Calculated properties

crystal	space group	system	theory	magnetic moment [μ_B/atom]
MnBeZn2O4	I-42m	-2.4% uniaxial strain along [110], other dimensions held	GGA-PBEsol	0.62